Calculated properties

Within RPBE, TaWC$_{2}$ [Pmm2, No. 25] (+2% biaxial strain in the (001) plane, other dimensions held) is found to have a density of states within about 0.2 eV of the Fermi energy of 0.648 states/eV per atom and a mean carrier speed at the Fermi energy of 3.535 10⁵ m/s.

CoPd3Ni2 [Amm2] (+1% biaxial strain in the (001) plane) was studied in DFT-PBE, where its density of states within about 0.2 eV of the Fermi energy equals 1.544 states/eV per atom, its spin polarization near the Fermi level equals -80.55 %, its max. atomic spin moment m$_{s}$ equals 2.040 μ_B, its strain energy equals 2.199 meV/atom and its average in-plane normal stress (+ tensile, − compressive) equals 2.468 GPa.

Within DFT-PBEsol, SrAuMnAs$_{2}$ [I$\bar{4}$m2, No. 119] is found to have a density of states within about 0.2 eV of the Fermi energy of 0.273 states/eV per atom, a spin polarization near the Fermi level of 48.13 % and a max. atomic spin moment m$_{s}$ of 3.673 μ_B.

Zr$_{2}$CN [C2/m, No. 12] (+2.4% biaxial strain in the (001) plane) was studied in DFT-PBE, where its density of states within about 0.2 eV of the Fermi energy equals 0.274 states/eV per atom, its strain energy equals 21.92 meV/atom and its average in-plane normal stress (+ tensile, − compressive) equals 11.26 GPa.

Pb$_{2}$CGe [P$\bar{4}$m2, No. 115] was studied in DFT-r2SCAN, where its density of states within about 0.2 eV of the Fermi energy equals 0.270 states/eV per atom.

Within DFT (LDA), NbPI [P3m1, No. 156] is found to have a density of states within about 0.2 eV of the Fermi energy of 1.003 states/eV per atom and a mean carrier speed at the Fermi energy of 3.005 10⁵ m/s.

In$_{2}$PSb [C222, No. 21] was studied in DFT-PBEsol, where its density of states within about 0.2 eV of the Fermi energy equals 0.419 states/eV per atom and its mean carrier speed at the Fermi energy equals 9.123 10⁵ m/s.

Within DFT-PBE, TiVCu$_{2}$ [Pmm2, No. 25] is found to have a density of states within about 0.2 eV of the Fermi energy of 0.790 states/eV per atom and a mean carrier speed at the Fermi energy of 3.271 10⁵ m/s.

TaNb$_{3}$C$_{3}$ [R3m, No. 160] (+1.5% biaxial strain in the (0001) plane, other dimensions held) was studied in DFT-PBEsol, where its density of states within about 0.2 eV of the Fermi energy equals 0.377 states/eV per atom.

Pt was studied in PW91, where its density of states within about 0.2 eV of the Fermi energy equals 1.848 states/eV per atom and its mean carrier speed at the Fermi energy equals 4.112 10⁵ m/s.

Hf2TiSe6 [P-3m1] was studied in DFT-PBEsol (remark: doubtful), where its density of states within about 0.2 eV of the Fermi energy equals 0.173 states/eV per atom.

Within DFT-PBEsol, MgSiN$_{2}$ [P$\bar{6}$m2, No. 187] is found to have a density of states within about 0.2 eV of the Fermi energy of 0.628 states/eV per atom and a mean carrier speed at the Fermi energy of 2.107 10⁵ m/s.

Within rSCAN, CdSiSb2 [P4/mmm] (on the lattice of CuSiSb2) is found to have a density of states within about 0.2 eV of the Fermi energy of 0.440 states/eV per atom.

Within WC, NaNiSe2 [C2/c] is found to have a density of states within about 0.2 eV of the Fermi energy of 0.670 states/eV per atom.

Zr$_{2}$InS$_{3}$ [P$\bar{3}$m1, No. 164] (+1.6% biaxial strain in the (10-10) plane) was studied in DFT-PBE, where its density of states within about 0.2 eV of the Fermi energy equals 0.481 states/eV per atom, its strain energy equals 2.609 meV/atom and its average in-plane normal stress (+ tensile, − compressive) equals 1.172 GPa.

Pt$_{3}$CoGeSi$_{3}$ [Pm, No. 6] was studied in DFT-PBEsol, where its density of states within about 0.2 eV of the Fermi energy equals 0.280 states/eV per atom.

Within DFT-PBEsol, GeC [Fm$\bar{3}$m, No. 225] (on the lattice of SiC) is found to have a density of states within about 0.2 eV of the Fermi energy of 0.248 states/eV per atom, a mean carrier speed at the Fermi energy of 6.626 10⁵ m/s, an isotropic shear modulus μ (Hill approximation) of 256.8 GPa, a modulus of elasticity (Hill average) of 645.7 GPa, an elastic constant C$_{11}$ of 781.5 GPa and an elastic constant C$_{12}$ of 274.0 GPa.

PdAgCu$_{2}$ [P4/mmm, No. 123] (-0.75% biaxial strain in the (001) plane) was studied in DFT-PBEsol, where its density of states within about 0.2 eV of the Fermi energy equals 0.296 states/eV per atom, its mean carrier speed at the Fermi energy equals 8.077 10⁵ m/s, its strain energy equals 0.476 meV/atom and its average in-plane normal stress (+ tensile, − compressive) equals -0.614 GPa.

TiN was studied in DFT-r2SCAN, where its density of states within about 0.2 eV of the Fermi energy equals 0.409 states/eV per atom and its mean carrier speed at the Fermi energy equals 7.288 10⁵ m/s.

Within vdW-DF2, AuIn$_{4}$ [Ccce, No. 68] is found to have a density of states within about 0.2 eV of the Fermi energy of 0.497 states/eV per atom.

Within RPBE, cubic CoZrF$_{6}$ (remark: not the ground state) is found to have a density of states within about 0.2 eV of the Fermi energy of 0.913 states/eV per atom, a spin polarization near the Fermi level of -100 % and a max. atomic spin moment m$_{s}$ of 2.715 μ_B.

InAgTe$_{2}$ [P$\bar{4}$2$_{1}$m, No. 113] (on the lattice of YAgTe2) was studied in LAK (remark: doubtful), where its density of states within about 0.2 eV of the Fermi energy equals 0.207 states/eV per atom.

CdIn$_{2}$SnO$_{6}$ [P$\bar{6}$m2, No. 187] (on the lattice of ZnIn2SnO6) was studied in DFT-r2SCAN, where its density of states within about 0.2 eV of the Fermi energy equals 0.087 states/eV per atom.

Within rev-vdW-DF2, Si$_{2}$CGe [Pm, No. 6] is found to have a density of states within about 0.2 eV of the Fermi energy of 0.164 states/eV per atom.